Simulation summary

LDA gives RuTiO$_{4}$ in P$\bar{4}$2$_{1}$m (-1% biaxial strain in the (100) plane) an electronic DOS in a window of about ±0.4 eV centered on the Fermi energy of 0.465 states/eV per atom, an energy difference ΔE with respect to the unstrained lattice of 1.110 meV/atom and a mean in-plane stress σ$_{∥}$ (positive = tensile) of -1.886 GPa.
PBEsol predicts that CrTa$_{2}$C$_{3}$ in C2/m has an electronic DOS in a window of about ±0.4 eV centered on the Fermi energy of 0.381 states/eV per atom, a near-E$_{F}$ spin polarization of 7.03 % and a largest local spin magnetic moment μ$_{spin}$ of 1.649 μB.
PBE gives K3Ta2NbSe9 in P4/mmm an electronic DOS in a window of about ±0.4 eV centered on the Fermi energy of 0.407 states/eV per atom.
PBEsol gives o-Ni$_{4}$B$_{3}$ (-0.8% biaxial strain in the (010) plane) an electronic DOS in a window of about ±0.4 eV centered on the Fermi energy of 0.339 states/eV per atom, an energy difference ΔE with respect to the unstrained lattice of 1.168 meV/atom and a mean in-plane stress σ$_{∥}$ (positive = tensile) of -2.759 GPa.
r2SCAN predicts that NbSiO$_{4}$ in P2 has an electronic DOS in a window of about ±0.4 eV centered on the Fermi energy of 0.305 states/eV per atom.
PBE gives Zr$_{4}$SiC in Imma an electronic DOS in a window of about ±0.4 eV centered on the Fermi energy of 0.664 states/eV per atom.
PBEsol predicts that Al$_{2}$InCo$_{6}$Fe$_{3}$ in Immm (-3.6% biaxial strain in the (001) plane) has an electronic DOS in a window of about ±0.4 eV centered on the Fermi energy of 0.517 states/eV per atom, a near-E$_{F}$ spin polarization of -15.66 %, a largest local spin magnetic moment μ$_{spin}$ of 2.690 μB and a mean in-plane stress σ$_{∥}$ (positive = tensile) of -17.57 GPa.
r2SCAN predicts that Nb$_{3}$ZrSi$_{2}$C$_{6}$ in P3m1 has an electronic DOS in a window of about ±0.4 eV centered on the Fermi energy of 0.257 states/eV per atom.
PBE gives Al$_{4}$W in Cm (+1% biaxial strain in the (010) plane) (remark: doubtful) an electronic DOS in a window of about ±0.4 eV centered on the Fermi energy of 0.286 states/eV per atom.
r2SCAN+rVV10 gives hexagonal Mg2Ni in P6222 an electronic DOS in a window of about ±0.4 eV centered on the Fermi energy of 0.471 states/eV per atom.
RPBE gives La$_{5}$Sb$_{3}$ in P6$_{3}$/mcm an electronic DOS in a window of about ±0.4 eV centered on the Fermi energy of 1.073 states/eV per atom.
PBEsol gives NbV$_{2}$TiO$_{8}$ in Cmm2 (+3% shear strain between [001] and [100]) an electronic DOS in a window of about ±0.4 eV centered on the Fermi energy of 0.384 states/eV per atom, a near-E$_{F}$ spin polarization of 88.14 % and a largest local spin magnetic moment μ$_{spin}$ of 1.422 μB.
PBE predicts that Ni$_{2}$Co$_{2}$Nb$_{3}$Si$_{5}$ in Pmm2 has an electronic DOS in a window of about ±0.4 eV centered on the Fermi energy of 0.416 states/eV per atom.
PBE+D3(BJ) predicts that MoWTa$_{2}$S$_{8}$ in Pmm2 (+2.4% uniaxial strain along [100]) has an electronic DOS in a window of about ±0.4 eV centered on the Fermi energy of 0.410 states/eV per atom, an energy difference ΔE with respect to the unstrained lattice of 6.279 meV/atom and a uniaxial tensile stress (negative in compression) of 4.602 GPa.
LDA gives LiNa$_{5}$Se$_{6}$ in P$\bar{6}$2m an electronic DOS in a window of about ±0.4 eV centered on the Fermi energy of 0.314 states/eV per atom.
PBE predicts that Al$_{9}$NbZr$_{2}$ in C2/m (on the lattice of Ti2NbAl9) has an electronic DOS in a window of about ±0.4 eV centered on the Fermi energy of 0.301 states/eV per atom.